Calculated properties

| Compound | Case | Theory | Remark | Result |
|---|---|---|---|---|
| TiO2 in the rutile structure with Ti partially replaced by Mg and Ta (1 and 2, respectively, in 8 formula units) | lowest arrangement found, stress-free, space group Imm2, the ideal rutile cell's axes a ≤ b, single domain at 0 K and fixed strain | r²SCAN+rVV10 with PBEsol's Born charges and ε∞ | this method missed its lab check; functionals disagree on how polar it is; the cell is polar, so this may be a frozen ferroelectric's response; undoped rutile TiO2 comes out much too soft | effective k value along c over ±1 MV/cm 136; induced dipole moment per unit volume along c in a 1 MV/cm field 11.92 μC/cm2; energy storage density at 1 MV/cm along c 5.67 J/cm³ |
| Ca2ZrO4 (Ruddlesden-Popper) | (001) film at -2% biaxial strain, space group Pbca, the ideal Ruddlesden-Popper cell's axes a ≤ b, single domain at 0 K and fixed strain | r²SCAN+rVV10 with PBEsol's Born charges and ε∞ | not checked against measurements | large-signal out-of-plane permittivity over ±1 MV/cm 15.9; induced polarization along the film normal at E = 1 MV/cm 1.32 μC/cm2; electrostatic energy density stored at 1 MV/cm along the film normal 0.66 J/cm³ |
| PbZrO3 with the perovskite structure | stress-free, space group R3c, pseudocubic axes a ≤ b ≤ c, single domain at 0 K and fixed strain | DFT-LDA | not checked against measurements; the cell is polar, so this may be a frozen ferroelectric's response | effective k value along c over ±1 MV/cm 69.0; change in c-axis polarization on applying 1 MV/cm along c with the stiffer polarity 5.19 μC/cm2; W_st at 1 MV/cm (along c, stiffer sense) 2.50 J/cm³; induced polarization P_ind at E = 1 MV/cm (along c, softer polarity) 6.86 μC/cm2; electrostatic energy density stored under a field of 1 MV/cm applied in the softer sense of the c axis 3.61 J/cm³ |
| rutile TiO2 supercell (8 formula units) with 2 Y substituting for Ti and 2 Cl for O | lowest arrangement found, stress-free, space group Imma, the ideal rutile cell's axes a ≤ b, single domain at 0 K and fixed strain | DFT-LDA | the same calculation in r2SCAN+rVV10 missed its lab check; undoped rutile TiO2 comes out much too soft | ε_r along b between E = −1 and +1 MV/cm 54.3; induced polarization ΔP along b at E = 1 MV/cm 4.72 μC/cm2; stored energy density at 1 MV/cm along the b axis 2.34 J/cm³ |
| anatase TiO2 with 2 Ga for Ti and 1 Mo for Ti in 16 formula units | lowest arrangement found, stress-free, space group P-4m2, the ideal anatase cell's axes a ≤ b, single domain at 0 K and fixed strain | DFT-LDA | the same calculation in r2SCAN+rVV10 missed its lab check | ε_r along b between E = −1 and +1 MV/cm 43.1; induced polarization ΔP along b at E = 1 MV/cm 3.72 μC/cm2; stored energy density at 1 MV/cm along the b axis 1.86 J/cm³ |
| perovskite SrTiO3 with 1 Y for Ti and 1 F for O in 4 formula units | lowest arrangement found, stress-free, space group P1, pseudocubic axes a ≤ b ≤ c, single domain at 0 K and fixed strain | r²SCAN+rVV10 with PBEsol's Born charges and ε∞ | this method missed its lab check; the cell is polar, so this may be a frozen ferroelectric's response; omits the quantum motion that keeps real SrTiO3 non-polar | a-axis large-signal dielectric constant κ for a ±1 MV/cm field swing 104; P_ind at 1 MV/cm along the less polarizable of +a and −a 6.27 μC/cm2; energy storage density at 1 MV/cm along the a axis, in the stiffer sense 2.71 J/cm³; induced polarization P_ind (1 MV/cm, E ∥ a, softer sense) 11.90 μC/cm2; capacitive energy density at an a-axis electric field of 1 MV/cm with the softer polarity 5.19 J/cm³ |
| rutile TiO2 supercell (8 formula units) with 1 In substituting for Ti and 1 F for O | lowest arrangement found, stress-free, space group Cm, the ideal rutile cell's axes a ≤ b, single domain at 0 K and fixed strain | GGA-PBEsol | the same calculation in r2SCAN+rVV10 missed its lab check; the cell is polar, so this may be a frozen ferroelectric's response; undoped rutile TiO2 comes out much too soft | ε_r along b between E = −1 and +1 MV/cm 151; induced polarization ΔP_b at 1 MV/cm (E ∥ b, polarity with the weaker response) 11.72 μC/cm2; volumetric capacitive energy density at 1 MV cm⁻¹ along b, for the field sign giving the smaller induced polarization 5.10 J/cm³; electric-field-induced polarisation under 1 MV/cm in the more polarisable sense of the b axis 14.81 μC/cm2; stored energy density at 1 MV/cm along the b axis for the softer field polarity 5.76 J/cm³ |
| rutile-type TiO2 | (111) film strained 50% of the way to the lattice of WO2, space group C2/c, the ideal rutile cell's axes a ≤ b, single domain at 0 K and fixed strain | GGA-PBEsol | the same calculation in r2SCAN+rVV10 missed its lab check; undoped rutile TiO2 comes out much too soft | large-signal out-of-plane permittivity over ±1 MV/cm 188; induced polarization along the film normal at E = 1 MV/cm 16.52 μC/cm2; electrostatic energy density stored at 1 MV/cm along the film normal 7.85 J/cm³ |
| perovskite cell of 8 CaTiO3 units with 4 of its titanium atoms replaced by zirconium | one quasi-random cell, stress-free, space group P1, pseudocubic axes a ≤ b ≤ c, single domain at 0 K and fixed strain | r²SCAN+rVV10 with PBEsol's Born charges and ε∞ | this method missed its lab check; the cell is polar, so this may be a frozen ferroelectric's response; r2SCAN+rVV10 overestimates undoped CaTiO3's permittivity | a-axis large-signal dielectric constant κ for a ±1 MV/cm field swing 63.9; P_ind at 1 MV/cm along the less polarizable of +a and −a 5.42 μC/cm2; energy storage density at 1 MV/cm along the a axis, in the stiffer sense 2.63 J/cm³; induced polarization P_ind (1 MV/cm, E ∥ a, softer sense) 5.73 μC/cm2; capacitive energy density at an a-axis electric field of 1 MV/cm with the softer polarity 2.83 J/cm³ |
| superlattice of alternating (001) layers of perovskite SrTiO3 and BaZrO3 | 1 and 1 cation planes in turn, stress-free, space group Pc, pseudocubic axes a ≤ b, single domain at 0 K and fixed strain | DFT-LDA | the same calculation in r2SCAN+rVV10 missed its lab check; the cell is polar, so this may be a frozen ferroelectric's response; omits the quantum motion that keeps real SrTiO3 non-polar | k value normal to the layers between fields of ±1 MV/cm 48.7; polarization induced by 1 MV/cm (normal to the layers, in the stiffer sense) 4.14 μC/cm²; energy density stored at 1 MV/cm (normal to the layers, in the stiffer sense) 2.05 J/cm³; polarization induced by 1 MV/cm (normal to the layers, in the softer sense) 4.31 μC/cm²; energy density stored at 1 MV/cm (normal to the layers, in the softer sense) 2.19 J/cm³ |
| TiO2/SnO2 superlattice (rutile phase, (110) stacking) | 3 and 1 cation planes in turn, stress-free, space group P1, the ideal rutile cell's axes a ≤ b, single domain at 0 K and fixed strain | r²SCAN+rVV10 with PBEsol's Born charges and ε∞ | this method missed its lab check; the rutile cell can't hold a distortion that may lower it; the cell is polar, so this may be a frozen ferroelectric's response; undoped rutile TiO2 comes out much too soft | k value normal to the layers between fields of ±1 MV/cm 43.6; polarization induced by 1 MV/cm (normal to the layers, in the stiffer sense) 3.76 μC/cm²; energy density stored at 1 MV/cm (normal to the layers, in the stiffer sense) 1.86 J/cm³; polarization induced by 1 MV/cm (normal to the layers, in the softer sense) 3.77 μC/cm²; energy density stored at 1 MV/cm (normal to the layers, in the softer sense) 1.89 J/cm³ |
| perovskite CaTiO3 supercell of 8 formula units with 1 Ti replaced by Y and 1 H added interstitially | lowest arrangement found, stress-free, space group P1, pseudocubic axes a ≤ b ≤ c, single domain at 0 K and fixed strain | DFT-LDA | the same calculation in r2SCAN+rVV10 missed its lab check; seems to include a switch that may be irreversible; the cell is polar, so this may be a frozen ferroelectric's response; r2SCAN+rVV10 overestimates undoped CaTiO3's permittivity | ε_r along b between E = −1 and +1 MV/cm 126; induced polarization ΔP_b at 1 MV/cm (E ∥ b, polarity with the weaker response) 7.54 μC/cm2; volumetric capacitive energy density at 1 MV cm⁻¹ along b, for the field sign giving the smaller induced polarization 3.16 J/cm³; electric-field-induced polarisation under 1 MV/cm in the more polarisable sense of the b axis 14.63 μC/cm2; stored energy density at 1 MV/cm along the b axis for the softer field polarity 3.18 J/cm³ |
| perovskite cell of 8 BaTiO3 units with 2 of its titanium atoms replaced by hafnium | one quasi-random cell, stress-free, space group Cm, pseudocubic axes a ≤ b ≤ c, single domain at 0 K and fixed strain | DFT-LDA | the same calculation in r2SCAN+rVV10 missed its lab check; seems to include a switch that may be irreversible; the cell is polar, so this may be a frozen ferroelectric's response | ε_r along b between E = −1 and +1 MV/cm 169; induced polarization ΔP_b at 1 MV/cm (E ∥ b, polarity with the weaker response) 4.48 μC/cm2; volumetric capacitive energy density at 1 MV cm⁻¹ along b, for the field sign giving the smaller induced polarization 2.13 J/cm³; electric-field-induced polarisation under 1 MV/cm in the more polarisable sense of the b axis 25.21 μC/cm2; stored energy density at 1 MV/cm along the b axis for the softer field polarity 2.99 J/cm³ |
| rutile TiO2 with 2 Sc for Ti and 1 W for Ti in 8 formula units | lowest arrangement found, stress-free, space group Imm2, the ideal rutile cell's axes a ≤ b, single domain at 0 K and fixed strain | DFT-LDA | the same calculation in r2SCAN+rVV10 missed its lab check; the cell is polar, so this may be a frozen ferroelectric's response; undoped rutile TiO2 comes out much too soft | effective k value along c over ±1 MV/cm 101; induced dipole moment per unit volume along c in a 1 MV/cm field 8.86 μC/cm2; energy storage density at 1 MV/cm along c 4.37 J/cm³ |
| Sr3Hf2O7 (Ruddlesden-Popper) | (001) film at 0% biaxial strain, space group Cmc21, the ideal Ruddlesden-Popper cell's axes a ≤ b, single domain at 0 K and fixed strain | GGA-PBEsol | not checked against measurements | large-signal out-of-plane permittivity over ±1 MV/cm 17.7; induced polarization along the film normal at E = 1 MV/cm 1.48 μC/cm2; electrostatic energy density stored at 1 MV/cm along the film normal 0.74 J/cm³ |
| perovskite cell of 4 SrTiO3 units with 3 of its strontium atoms replaced by barium | lowest arrangement found, (111) film at -2% biaxial strain, space group Pm, pseudocubic axes a ≤ b ≤ c, single domain at 0 K and fixed strain | DFT-LDA | the same calculation in r2SCAN+rVV10 missed its lab check; functionals disagree on how polar it is; for one orientation of the dopants; seems to include a switch that may be irreversible; the cell is polar, so this may be a frozen ferroelectric's response; omits the quantum motion that keeps real SrTiO3 non-polar | large-signal out-of-plane permittivity over ±1 MV/cm 303; field-induced polarization perpendicular to the film at 1 MV/cm, for the stiffer field polarity 12.47 μC/cm2; out-of-plane W_st at 1 MV/cm (stiffer field polarity) 5.00 J/cm³ |
| perovskite CaTiO3 | (001) film clamped to the lattice of SrVO3, space group P21/m, pseudocubic axes a ≤ b, single domain at 0 K and fixed strain | DFT-LDA | the same calculation in r2SCAN+rVV10 missed its lab check; r2SCAN+rVV10 overestimates undoped CaTiO3's permittivity | large-signal out-of-plane permittivity over ±1 MV/cm 135; induced polarization along the film normal at E = 1 MV/cm 11.87 μC/cm2; electrostatic energy density stored at 1 MV/cm along the film normal 5.23 J/cm³ |
| TiO2 (anatase, 8 f.u.) with Sc on 1 of the Ti sites and Cl on 1 of the O sites | lowest arrangement found, stress-free, space group P1, the ideal anatase cell's axes a ≤ b, single domain at 0 K and fixed strain | GGA-PBEsol | the same calculation in r2SCAN+rVV10 missed its lab check; functionals give different space groups; seems to include a switch that may be irreversible; the cell is polar, so this may be a frozen ferroelectric's response | ε_r along b between E = −1 and +1 MV/cm 117; induced polarization ΔP_b at 1 MV/cm (E ∥ b, polarity with the weaker response) 5.51 μC/cm2; volumetric capacitive energy density at 1 MV cm⁻¹ along b, for the field sign giving the smaller induced polarization 2.45 J/cm³; electric-field-induced polarisation under 1 MV/cm in the more polarisable sense of the b axis 15.06 μC/cm2; stored energy density at 1 MV/cm along the b axis for the softer field polarity 2.63 J/cm³ |
| TiO2 (anatase, 16 f.u.) with Al on 1 of the Ti sites and Cl on 1 of the O sites | lowest arrangement found, stress-free, space group P1, the ideal anatase cell's axes a ≤ b, single domain at 0 K and fixed strain | r²SCAN+rVV10 with PBEsol's Born charges and ε∞ | this method missed its lab check; the cell is polar, so this may be a frozen ferroelectric's response | ε_r along b between E = −1 and +1 MV/cm 83.0; induced polarization ΔP_b at 1 MV/cm (E ∥ b, polarity with the weaker response) 6.35 μC/cm2; volumetric capacitive energy density at 1 MV cm⁻¹ along b, for the field sign giving the smaller induced polarization 3.03 J/cm³; electric-field-induced polarisation under 1 MV/cm in the more polarisable sense of the b axis 8.18 μC/cm2; stored energy density at 1 MV/cm along the b axis for the softer field polarity 3.21 J/cm³ |
| perovskite LaAlO3 | (001) film at +3% biaxial strain, space group Imma, pseudocubic axes a ≤ b, single domain at 0 K and fixed strain | r²SCAN+rVV10 with PBEsol's Born charges and ε∞ | not checked against measurements | large-signal out-of-plane permittivity over ±1 MV/cm 23.5; induced polarization along the film normal at E = 1 MV/cm 2.00 μC/cm2; electrostatic energy density stored at 1 MV/cm along the film normal 1.00 J/cm³ |
| anatase TiO2 with 1 Ga for Ti and 1 Sb for Ti in 8 formula units | lowest arrangement found, stress-free, space group P-42m, the ideal anatase cell's axes a ≤ b, single domain at 0 K and fixed strain | GGA-PBEsol | the same calculation in r2SCAN+rVV10 missed its lab check | ε_r along b between E = −1 and +1 MV/cm 43.3; induced polarization ΔP along b at E = 1 MV/cm 3.75 μC/cm2; stored energy density at 1 MV/cm along the b axis 1.86 J/cm³ |
| perovskite-type SrHfO3 with 1 Sr on the Hf sublattice and 1 vacancy on the O sublattice per 8 formula units | lowest arrangement found, stress-free, space group P1, pseudocubic axes a ≤ b ≤ c, single domain at 0 K and fixed strain | GGA-PBEsol | not checked against measurements | ε_r along b between E = −1 and +1 MV/cm 30.4; induced polarization ΔP_b at 1 MV/cm (E ∥ b, polarity with the weaker response) 2.58 μC/cm2; volumetric capacitive energy density at 1 MV cm⁻¹ along b, for the field sign giving the smaller induced polarization 1.29 J/cm³; electric-field-induced polarisation under 1 MV/cm in the more polarisable sense of the b axis 2.62 μC/cm2; stored energy density at 1 MV/cm along the b axis for the softer field polarity 1.31 J/cm³ |
| MgO/BeO superlattice (rock salt, (111) orientation) | 3 and 1 cation planes in turn, stress-free, space group C2/m, pseudocubic axes a ≤ b ≤ c, single domain at 0 K and fixed strain | GGA-PBEsol | not checked against measurements; the rock-salt cell is probably only metastable; r2SCAN+rVV10 misses the rise in permittivity seen in real (Be,Mg)O films | k value normal to the layers between fields of ±1 MV/cm 11.4; change in cross-plane polarization from 0 to 1 MV/cm 0.92 μC/cm2; energy storage density at 1 MV/cm perpendicular to the layers 0.46 J/cm³ |
| rutile TiO2 with 1 Al for Ti and 1 Ta for Ti in 8 formula units | lowest arrangement found, (110) film at 0% biaxial strain, space group Cm, the ideal rutile cell's axes a ≤ b, single domain at 0 K and fixed strain | GGA-PBEsol | the same calculation in r2SCAN+rVV10 missed its lab check; for one orientation of the dopants; the cell is polar, so this may be a frozen ferroelectric's response; undoped rutile TiO2 comes out much too soft | large-signal out-of-plane permittivity over ±1 MV/cm 159; field-induced polarization perpendicular to the film at 1 MV/cm, for the stiffer field polarity 13.15 μC/cm2; out-of-plane W_st at 1 MV/cm (stiffer field polarity) 6.57 J/cm³ |